| Formula | Symmetry | System | Theory | Remark | Result |
|---|---|---|---|---|---|
| aqueous-phase reaction of F⁻ with the gallium silicate model cluster SiF<sub>3</sub>–OGa(OH)<sub>2</sub>(H<sub>2</sub>O) that breaks the Si–O bond | - | 3 further explicit waters, etchant at 1 mol/L, associative path | PBE0-D3(BJ)/SMD//B3LYP-D4 | this method missed its lab check; the change with temperature is unreliable; the metal has fewer neighbors than in many solids, so may react far more easily than its film; the metal may hold too few waters; forms with a further bridge, which can be much lower, were left out | log10 of the Eyring rate per bond in s⁻¹ (80 °C, 1 mol/L of etchant) 8.5 |
| amorphous InZnO_x (In/Zn = 1/2) | - | O atom (bonded to 1 In and 3 Zn; 2.84 Å from the defect) at interstitial H (charge -1; as a hydroxyl; nearest metals Zn at 2.3 Å, In at 2.4 Å, Zn at 2.5 Å, Zn at 2.6 Å and In at 3.1 Å) | LAK on r2SCAN geometries | such values missed their lab check; a learned potential made the glass; it may ionize in a larger cell; metals trap two of the electrons, and in HSE06 such forms are almost never as stable as charge +1; includes a lasting rearrangement of the glass; the sign means little, as η is near 1 | quadrupole coupling C_Q of ¹⁷O -1.37 MHz |
| N-(trimethylsilyl)dimethylamine on clean Ni(100) | - | coverage 1.04 per nm², intact | r2SCAN+rVV10 | - | net Bader charge on the adsorbate 0.00 e; work function change on adsorption -1.50 eV; magnitude of the adsorbate's Hirshfeld spin moment 0.07 μB |
| α-cristobalite SiO<sub>2</sub>(101) with a single-silanol density of 4.9 nm⁻² | - | band of the O-H stretch of hydrogen-bonded OH bonded to Si (one mode per cell) at the reacting site after the step O-HfI3* + H2S → O-HfI2(SH)* + HI (earlier: HfI4 binds at O-H and loses I as HI), 1.6 nm² cell | r2SCAN+rVV10 | such values missed their lab check in r2SCAN+rVV10; the product may have lower forms | harmonic wavenumber 3424 cm-1; harmonic wavenumber with D in place of H 2496 cm-1 |
| reaction Ru(CO)4(g) + Al(CH3)3(g) → RuAl(s) + 3/2 C2H6(g) + 4 CO(g) | - | - | RPBE//rev-vdW-DF2 | this method missed its lab check, putting depositions too far uphill | electronic reaction energy -0.11 eV; reaction free energy with each gas at 1 bar (200 °C) -2.05 eV; reaction free energy with each gas at 1 bar (300 °C) -2.44 eV; reaction free energy with each gas at 1 bar (400 °C) -2.81 eV |
| Cl transfer to the surface (MoO<sub>2</sub>Cl<sub>2</sub>* → MoO<sub>2</sub>Cl* + Cl*) on the Si-terminated Mo<sub>3</sub>Si(110) slab with a preadsorbed I layer of 5.9 atoms nm⁻² | - | 1.35 nm² cell | r2SCAN+rVV10//rev-vdW-DF2 | the same calculation in rev-vdW-DF2 missed its lab check on clean surfaces' barriers; the barrier may be far too high, as the path may not begin at the reactant's lowest pose; the layer rearranges into a higher form than its reference, and a lower one may exist | activation barrier from the adsorbed reactant 1.07 eV; energy of the transition state relative to the gas-phase reactant 0.29 eV |
| dissociation of adsorbed HCOOH into adsorbed CHOH and O on the Ir(211) surface precovered with 1.6 MeCp ligands per nm² | - | 1.82 nm² cell | harmonic transition-state theory on rev-vdW-DF2 | this method missed its lab check on clean surfaces' barriers; any barrier to entering the layer is left out | log10 of the reaction probability per collision from the gas (300 °C, if the layer doesn't block it) -0.2 |
| wurtzite AlN | P63mc | C on N's site next to Zr on Al's site, charge -1, spin 1/2, about Cs symmetry, nucleus: Zr with 4 N at 2.09 to 2.78 Å and 1 C at 2.14 Å, part of the defect and with the most spin | HSE06 | not checked against measurements | quadrupole coupling eQVzz/h of ⁹¹Zr -21.9 MHz; field-gradient asymmetry η 0.38 |